formula	space group	method	result
yttrium cobalt silicide (YCoSi)	P4/nmm, tetragonal	r²SCAN	electrons per atom (filled shells, Y 4d) 2.2; band centre from the Fermi level (filled shells, Y 4d) -2.34 eV; electrons per atom (filled shells, Co 3d) 7.9; band centre from the Fermi level (filled shells, Co 3d) -2.17 eV; electrons per atom (filled shells, Si 3p) 3.1; band centre from the Fermi level (filled shells, Si 3p) -3.24 eV
intermetallic MgPd$_4$Cu$_3$	P4/mmm, tetragonal	r²SCAN	interband ε2 (0.5 eV) 7.6; interband ε2 (0.75 eV) 12; interband ε2 (1 eV) 23; interband ε2 (1.25 eV) 32; interband ε2 (1.5 eV) 31; interband ε2 (2 eV) 19
Na$_2$CO$_3$	P6$_3$/mmc, hexagonal	r²SCAN	distance to the next valence band 0.00 eV
yttrium chromium sulfide (Y$_2$CrS$_4$)	Pca2$_1$, orthorhombic	r²SCAN	mean electron effective mass 0.68 m_e
NiAlP	F-43m	r²SCAN	reflectance (450 nm) 46 %; reflectance (550 nm) 41 %; reflectance (633 nm) 40 %; reflectance (650 nm) 40 %
Cs$_2$CrP$_3$O$_{10}$	P2$_1$/c, monoclinic	r2SCAN+U	mean Bader charge (Cs) 0.92 e; mean Bader charge (Cr) 2.01 e; mean Bader charge (P) 3.86 e; mean Bader charge (O) -1.54 e
Bi$_3$(Se$_2$O$_5$)(SeO$_3$)$_3$F	P2$_1$, monoclinic	r2SCAN shifted to the HSE06 gap with spin–orbit coupling	refractive index at long wavelengths 2.01; electronic permittivity 4.03; refractive index at 589 nm 2.07; birefringence at long wavelengths 0.033; birefringence at 589 nm 0.035; Abbe number 22
MoRhPt4	C2/m	r²SCAN	interband ε2 (3 eV) 20; interband ε2 (5 eV) 6.8